[r2SCAN] RbVF6 [No. 148], spin-unpolarized: theoretical bandgap = 3.80 eV
[r2SCAN+U] Rb2CoPtF6 [Fm-3m]: E_f = -2.24 eV/atom